First-principles data

Tb₄N₂Se₃ [C2/m] by r2SCAN (remark: 4f moments left out) -> net magnetization 0.00 μ_B/atom
Ca₂Mg₃Hg₃Sb [P6₃/mcm] by r2SCAN -> net magnetization 0.00 μ_B/atom
LiLa₆Al₃Se₁₄ [P3] by r2SCAN -> net magnetization 0.00 μ_B/atom
ZnSb₂ [P4₃2₁2] by r²SCAN+rVV10 -> net magnetization 0.00 μ_B/atom
LaRhP [I4₁md] by r2SCAN -> net magnetization 0.00 μ_B/atom
Li₂CuNbSe₄ [P4̄2m] by r2SCAN -> net magnetization 0.00 μ_B/atom
Zr₂ZnAl₃ [R3̄m] by r2SCAN -> net magnetization 0.00 μ_B/atom
RbSeO₂F [Pc] by r2SCAN -> net magnetization 0.00 μ_B/atom
NbSiS₄ [C2/m] by r2SCAN -> net magnetization 0.00 μ_B/atom
LiHf₂Re [Fm3̄m] by r2SCAN -> net magnetization 0.00 μ_B/atom
Cs₂Pb₂Te₃ [R32] by r2SCAN -> net magnetization 0.00 μ_B/atom
A15 Zr₃Sn by r2SCAN -> net magnetization 0.25 μ_B/atom
Hg₂Zn₂(SO₄)₃ [P1] by r2SCAN -> net magnetization 0.00 μ_B/atom
CaMg₄O₅ [R3̄m] by HSE06 -> net magnetization 0.00 μ_B/atom
LiSrPt [Pnma] by r2SCAN -> net magnetization 0.00 μ_B/atom
Sn₂O(SO₄) (tin(II) oxysulfate) [C2/m] by r2SCAN -> net magnetization 0.00 μ_B/atom
Ti₂NbGeC₂ [P6₃/mmc] by r2SCAN -> net magnetization 0.00 μ_B/atom
cubic SrTaO₃ by PBE -> net magnetization 0.00 μ_B/atom
MoSeBr [F4̄3m] by optB86b-vdW -> net magnetization 0.00 μ_B/atom
ThCoH₄ [P2₁/m] by r2SCAN -> net magnetization 0.00 μ_B/atom
TiVGaC [P6̄m2] by r2SCAN -> net magnetization 0.00 μ_B/atom
MgHg(CO3)2 [R-3] by r2SCAN -> net magnetization 0.00 μ_B/atom
ScBeSi₂ [I4/mmm] by PBEsol -> net magnetization 0.00 μ_B/atom
AcRuGe [P4/nmm] by r2SCAN -> net magnetization 0.00 μ_B/atom